crystal	system	theory	remark	result
non-crystalline Si3N4 with 4.3 surface NH2 and 4.3 surface NH per square nanometer	reaction [C6H4N3]* + HfCp(NMe2)3 → NMe2* + [C6H4N3]Hf(C5H5)(NMe2)2 (HfCp(NMe2)3 = (cyclopentadienyl)tris(dimethylamido)hafnium) at a full inhibitor layer of benzotriazole (bound by benzotriazole + NH2* → C6H4N3* + NH3; 3.4 per nm²), less one molecule per cell,, in-plane cell area 1.16 nm²	HSE06-D3(BJ)//r2SCAN+rVV10	not checked against measurements; its edge-sharing tetrahedra may be unusually reactive; one patch of a glass that a learned potential made; the slab has a lower form	transition-state energy (relative to the separated reactants) 1.43 eV; activation barrier (from the adsorbed state) 2.45 eV; reaction energy (from the separated reactants to the adsorbed products) -1.88 eV; reaction energy (from the separated reactants to the separated products) -0.71 eV
amorphous Al2O3 with 7.2 OH per nm²	reaction O-H* + MoO2Cl2 → O-MoO2Cl* + HCl at a full inhibitor layer of HCOOH (bound by HCOOH + OH* → CHO2* + H2O; 4.5 per nm²), less one molecule per cell,, 1.11 nm² cell	optB88-vdW//r2SCAN+rVV10	not checked against measurements; an unconfirmed saddle; one patch of a glass that a learned potential made; the slab has a lower form	transition-state energy (relative to the separated reactants) 0.24 eV; activation barrier (from the adsorbed state) 1.18 eV
bare W(110)	reaction Mo(MeCp)(CO)2(NO) → O* + C8H7MoNO2* (Mo(MeCp)(CO)2(NO) = dicarbonyl(methylcyclopentadienyl)(nitrosyl)molybdenum) at a full inhibitor layer of acetic acid (bound by AcOH → C2H3O2* + ½ H2; 7.4 per nm²), 1.48 nm² cell	optB88-vdW//r2SCAN+rVV10	not checked against measurements; from a constrained structure, not a true saddle; the inhibitors move aside, over an unknown barrier	transition-state energy (relative to the separated reactants) 3.48 eV; activation barrier (from the adsorbed state) 4.13 eV
bare (0001) face of ruthenium	reaction Hf(NEtMe)4 → C12H31HfN4* + H* (by C-H scission; Hf(NEtMe)4 = tetrakis(ethylmethylamido)hafnium) at a full inhibitor layer of acetylacetone (enol) (bound by Hacac → C5H7O2* + ½ H2; 2.5 per nm²), in-plane cell area 1.57 nm²	r2SCAN+rVV10	not checked against measurements; an unconfirmed saddle; the inhibitors move aside, over an unknown barrier	transition-state energy (relative to the separated reactants) 0.60 eV; activation barrier (from the adsorbed state) 1.75 eV; shift of the transition-state energy by the inhibitor (inhibited less uninhibited surface, each at its best site) 4.05 eV
amorphous sp² network of BN	reaction B-N + H2 → B-H + H-N of one molecule with one B-N bond, search over bonds of this kind, lowest result	r2SCAN on r2SCAN+rVV10 geometries	barely checked against measurements; the glass is a bond-switching model; probably about 0.2 eV too low, to judge by coupled cluster on molecules; the H passes by way of another atom	transition-state energy (relative to the free gas and the empty glass) 0.30 eV
a-HfO2 with an OH site density of 6.7 sites/nm²	reaction O-[C6H11]* + HfCl4 → O-HfCl3* + [C6H11]Cl at a full inhibitor layer of 3-hexyne (bound by hexyne + H* → C6H11*; 2.5 per nm²), in-plane cell area 1.19 nm²	optB88-vdW//r2SCAN+rVV10	not checked against measurements; from a constrained structure, not a true saddle; one patch of a glass that a learned potential made	transition-state energy (relative to the separated reactants) 0.48 eV; activation barrier (from the adsorbed state) 1.88 eV
hydroxylated m-ZrO2(-111) with 4.5 bridging OH/nm²	reaction O-[C6H11]* + Ru(EtCp)2 → O-Ru(EtCp)* + [C6H11]EtCp* (Ru(EtCp)2 = bis(ethylcyclopentadienyl)ruthenium) at a full inhibitor layer of 3-hexyne (bound by hexyne + H* → C6H11*; 3.0 per nm²), in-plane cell area 1.33 nm²	r2SCAN+rVV10	not checked against measurements; from a constrained structure, not a true saddle	transition-state energy (relative to the separated reactants) 7.50 eV; activation barrier (from the adsorbed state) 8.18 eV
a-SiCN:H with 39 at.% H (modeled as Si36N22C28H54)	reaction Si-CH3 + HCl → Si-Cl + CH4 of one molecule with one Si-CH3 bond, at one 1.87 Å bond picked for a low transition state and for a low product, with the attacked Si bonded to 2 N and 2 C, and the leaving C to 3 H and 1 Si at angles of 110°, 111° and 113° to the bond	rev-vdW-DF2 on r2SCAN+rVV10 geometries	barely checked against measurements; the glass is a bond-switching model; probably about 0.2 eV too low, to judge by coupled cluster on molecules; the highest of 2 saddles	transition-state energy (relative to the free gas and the empty glass) 0.76 eV; activation barrier (from the molecule's lowest state beside the bond) 0.68 eV
organosilicate glass (SiCOH) with CH2 as a quarter of its bridges (modelled as Si32C16O48H32)	reaction Si-O + NH3 → Si-NH2 + H-O of one molecule with one Si-O bond, at one 1.62 Å bond picked as typical, with the attacked Si bonded to 4 O, and the leaving O to 2 Si at an angle of 144° to the bond	rev-vdW-DF2 on r2SCAN+rVV10 geometries	barely checked against measurements; the glass is a bond-switching model; probably about 0.2 eV too low, to judge by coupled cluster on molecules	transition-state energy (relative to the free gas and the empty glass) 1.92 eV; activation barrier (from the molecule's lowest state beside the bond) 1.97 eV
bare TiN(100) surface	reaction [C2H6N]* + Ru(tmm)(CO)3 → [C2H6N]Ru(tmm)(CO)2* + CO (Ru(tmm)(CO)3 = tricarbonyl(trimethylenemethane)ruthenium) at a full inhibitor layer of bis(dimethylamino)dimethylsilane (bound by SiMe2(NMe2)2 → SiC4H12N* + C2H6N*; 1.1 per nm²), in-plane cell area 1.78 nm²	optB88-vdW//r2SCAN+rVV10	not checked against measurements; its electronic state is in doubt	transition-state energy (relative to the separated reactants) 0.74 eV; activation barrier (from the adsorbed state) 1.59 eV
amorphous MoO3 with 4.1 OH per nm² (a model of molybdenum's native oxide)	reaction Ru(tmm)(CO)3 → Ru(tmm)(CO)2* + CO (Ru(tmm)(CO)3 = tricarbonyl(trimethylenemethane)ruthenium) at a full inhibitor layer of (dimethylamino)trimethylsilane (bound by SiMe3(NMe2) + H* → SiC3H9* + C2H7N; 2.7 per nm²), 1.46 nm² cell	HSE06-D3(BJ)//r2SCAN+rVV10	not checked against measurements; one patch of a glass that a learned potential made	transition-state energy (relative to the separated reactants) 1.50 eV; activation barrier (from the adsorbed state) 2.02 eV; shift of the transition-state energy by the inhibitor (inhibited less uninhibited surface, each at its best site) 0.19 eV; reaction energy (from the separated reactants to the adsorbed products) 1.26 eV; reaction energy (from the separated reactants to the separated products) 1.47 eV
bare Mo(110)	reaction HfCl4 → HfCl3* + Cl* at a full inhibitor layer of (dimethylamino)trimethylsilane (bound by SiMe3(NMe2) → SiC5H14N* + ½ H2; 2.0 per nm²), 1.54 nm² cell	optB88-vdW//r2SCAN+rVV10	not checked against measurements; other bonds change too; the inhibitors move aside, over an unknown barrier; the top may be a constrained point on the way into the layer	transition-state energy (relative to the separated reactants) -0.29 eV; shift of the transition-state energy by the inhibitor (inhibited less uninhibited surface, each at its best site) 2.47 eV
bare (0001) face of cobalt	reaction MoO2Cl2 → MoOCl2* + O* at a full inhibitor layer of (dimethylamino)trimethylsilane (bound by SiMe3(NMe2) → SiC5H14N* + ½ H2; 2.0 per nm²), less one molecule per cell,, in-plane cell area 1.47 nm²	r2SCAN+rVV10	not checked against measurements	transition-state energy (relative to the separated reactants) -2.33 eV; activation barrier (from the adsorbed state) 0.50 eV; shift of the transition-state energy by the inhibitor (inhibited less uninhibited surface, each at its best site) -0.33 eV; reaction energy (from the separated reactants to the adsorbed products) -2.34 eV
a-C:H network whose H atomic fraction is 36% (represented by C96H54)	reaction C=C + H2O → C(OH)-CH of one molecule with one C=C bond, search over bonds of this kind, lowest result	rev-vdW-DF2 on r2SCAN+rVV10 geometries	barely checked against measurements; the glass is a bond-switching model; probably about 0.2 eV too low, to judge by coupled cluster on molecules	transition-state energy (relative to the free gas and the empty glass) 1.41 eV
Cu2O(100) with 5.6 bridging OH/nm² (model of native copper oxide)	reaction [C2H3O2]* + Ru(EtCp)2 → EtCp* + [C2H3O2]Ru(EtCp)* (Ru(EtCp)2 = bis(ethylcyclopentadienyl)ruthenium) at a full inhibitor layer of acetic acid (bound by AcOH + OH* → C2H3O2* + H2O; 5.6 per nm²), less one molecule per cell,, in-plane cell area 1.43 nm²	rev-vdW-DF2//r2SCAN+rVV10	not checked against measurements; from a constrained structure, not a true saddle; the constraint may raise the top	transition-state energy (relative to the separated reactants) 3.05 eV; activation barrier (from the adsorbed state) 3.66 eV
a-SiO2 with an OH site density of 4.1 sites/nm²	reaction Mo(cht)(CO)3 → Mo(cht)(CO)2* + CO (Mo(cht)(CO)3 = tricarbonyl(cycloheptatriene)molybdenum) at a full inhibitor layer of acetic acid (bound by AcOH + OH* → C2H3O2* + H2O; 3.4 per nm²), less one molecule per cell,, in-plane cell area 1.45 nm²	r2SCAN+rVV10	not checked against measurements; from a constrained structure, not a true saddle; one patch of a glass that a learned potential made; the slab has a lower form	transition-state energy (relative to the separated reactants) 1.40 eV; activation barrier (from the adsorbed state) 2.19 eV; shift of the transition-state energy by the inhibitor (inhibited less uninhibited surface, each at its best site) 0.73 eV
clean C54-TiSi2(001) surface	reaction [C4H9S]* + HfCl4 → Cl* + [C4H9S]HfCl3 at a full inhibitor layer of butanethiol (bound by BuSH → C4H9S* + H*; 5.1 per nm²), in-plane cell area 1.57 nm²	rev-vdW-DF2//r2SCAN+rVV10	not checked against measurements; a higher saddle may lie on the way; from a constrained structure, not a true saddle; other bonds change too; the slab has a lower form	transition-state energy (relative to the separated reactants) 2.20 eV; activation barrier (from the adsorbed state) 2.56 eV
clean Si(001)-(2×1) with one subsurface C atom just below the reaction site	reaction PH3(g) → PH2* + H* (dissociative adsorption) at the two atoms of one dimer (bare Si and bare Si), in-plane supercell area 2.36 nm²	r2SCAN+rVV10	this method missed its lab check on barriers	transition-state energy (relative to the separated reactants) -0.51 eV; reverse barrier 2.03 eV
amorphous Si-O-C network in which 9% of the atoms are C and none are H (model stoichiometry Si42C10O64)	reaction Si-O + HCl → Si-Cl + H-O of one molecule with one Si-O bond, attack on Si bonded to 3 O and 1 C, cleaving one 1.65 Å bond to O that bridges 2 Si at 92°, site chosen for low TS energy	r2SCAN on r2SCAN+rVV10 geometries	barely checked against measurements; the glass is a bond-switching model; probably about 0.2 eV too low, to judge by coupled cluster on molecules; the highest of 2 saddles	transition-state energy (relative to the free gas and the empty glass) 0.35 eV; activation barrier (from the molecule's lowest state beside the bond) 0.65 eV
amorphous silicon nitride with excess silicon and 13 at.% incorporated H (SiN:H, simulated as Si52N56H16)	reaction Si-Si + H2O → Si-OH + H-Si of one molecule with one Si-Si bond, at one 2.37 Å bond picked for a low product, with the attacked Si bonded to 3 N and 1 Si, and the leaving Si to 3 N and 1 Si at angles of 98°, 98° and 117° to the bond	PBE0-D3(BJ) on r2SCAN+rVV10 geometries	barely checked against measurements; the glass is a bond-switching model; probably about 0.2 eV too low, to judge by coupled cluster on molecules	transition-state energy (relative to the free gas and the empty glass) 2.36 eV; activation barrier (from the molecule's lowest state beside the bond) 1.95 eV
bare (111) face of copper	reaction HfCp(NMe2)3 → C11H22HfN3* + H* (by C-H scission; HfCp(NMe2)3 = (cyclopentadienyl)tris(dimethylamido)hafnium), in-plane cell area 0.88 nm²	rev-vdW-DF2//r2SCAN+rVV10	r2SCAN+rVV10 missed its lab check on barriers	transition-state energy (relative to the separated reactants) -0.34 eV
a-SiCN:H with 21 at.% H (modeled as Si46N32C26H28)	reaction Si-H + H2O → Si-OH + H2 of one molecule with one Si-H bond, search over bonds of this kind, lowest result	r2SCAN+rVV10	barely checked against measurements; the glass is a bond-switching model; this glass's gap and easiest reactions may be those of defects; probably about 0.2 eV too low, to judge by coupled cluster on molecules	transition-state energy (relative to the free gas and the empty glass) 0.75 eV
w-CoO(0001) with a bridging OH density of 5.7 × 10¹⁴ cm⁻² (Co native oxide model)	reaction [C2H3O2]* + HfCl4 → Cl* + [C2H3O2]HfCl3* at a full inhibitor layer of acetic acid (bound by AcOH + OH* → C2H3O2* + H2O; 5.7 per nm²), in-plane cell area 1.40 nm²	r2SCAN+rVV10	not checked against measurements; a higher saddle may lie on the way; an unconfirmed saddle	transition-state energy (relative to the separated reactants) -0.40 eV; activation barrier (from the adsorbed state) 0.13 eV
hydroxylated wurtzite ZnO(0001) with 5.6 bridging OH/nm²	reaction O-H* + SiH3(NiPr2) → O-SiH3* + HNiPr2 (first ligand exchange), in-plane supercell area 1.08 nm²	RPBE//r2SCAN+rVV10	r2SCAN+rVV10 missed its lab check on barriers; a barrierless path may exist; the polar slab has an unscreened field	transition-state energy (relative to the separated reactants) 0.44 eV; reverse barrier (from the adsorbed products) 0.13 eV